DFT results

Formula	Case	Method	Remark	Result
the aqueous cleavage of the Si-Si bond of SiH-Si at a corner of a ten-atom cage cut from silicon and capped with H, as on a (111) face (a cluster model of silicon) by water (helped by H3PO4)	3 further explicit waters, etchant at 1 mol/L, associative path	LC-ωPBE-D3(BJ)/SMD//B3LYP-D4	this method missed its lab check; in ωB97M-V/SMD it lies below a neighboring minimum, so is no barrier from that side	G_rel of the second TS (Si–Si bond rupture, 25 °C, zero at the isolated reactants) 156.8 kJ mol⁻¹; relative free energy of TS3 (2 H transfers, 25 °C, isolated reactants = 0) 145.8 kJ mol⁻¹
the aqueous cleavage of the Si-Br bond of Si(SiH3)3-Br (a cluster model of silicon after a halogen's etch) by F⁻	1 further explicit water, etchant at 1 mol/L, associative path	ωB97M-V/SMD//B3LYP-D4	this method missed its lab check; no saddle was found, so a constrained structure stands in for it; with so few waters the separated reactants lie too high, so the etchant seems too reactive	ΔG‡(TS2) with respect to the separated reactants for Si–Br bond scission at 25 °C -78.8 kJ mol⁻¹
cleavage of the Si-N bond in SiF3-N(SiH3)2 (a Si3N4 model cluster) by aqueous F⁻	no explicit water beyond the model, etchant concentration 1 mol·L⁻¹, associative mechanism	ωB97M-V/C-PCM//B3LYP-D4	this method missed its lab check; no saddle was found, so a constrained structure stands in for it; in ωB97M-V/SMD it lies below a neighboring minimum, so is no barrier from that side; with so few waters the separated reactants lie too high, so the etchant seems too reactive	ΔG‡(TS2) with respect to the separated reactants for Si–N bond scission at 25 °C 45.5 kJ mol⁻¹
aqueous oxidation of the Si-P bond of SiH2(OH)-PH2 (a cluster model of phosphorus-doped silicon) by H2O2	explicit solvation by 3 extra waters, 1 molar etchant, oxidation in more than one elementary step	LC-ωPBE-D3(BJ)/SMD//B3LYP-D4	this method missed its lab check; in ωB97M-V/SMD it lies below a neighboring minimum, so is no barrier from that side	ΔG(TS2, 2 H transfers) vs. separated reactants at 25 °C 74.2 kJ mol⁻¹